PBEsol ΔSCF on r2SCAN+rVV10 geometries predicts that a surface Hf atom (bonded to 3 O, 4 F and H; 2.2 Å below the adsorbate-free surface's top heavy atom) beside intact adsorbed SiHMe3 on fluorinated (1̄11) face of monoclinic-phase HfO₂ carrying 18.3 fluorine atoms per square nanometer (adsorption density 0.76 nm⁻²) (remark: its lab check passed, but had no case like this; the surface is metastable, as it has a lower form; its calibration, in a metal, may not carry over; a bond of the surface opens; less sure for a transition metal in a compound) has a Hf 4f7/2 core ionization energy (relative to the vacuum level of the surface with no adsorbate, calibrated using one experimental peak) of 24.07 eV.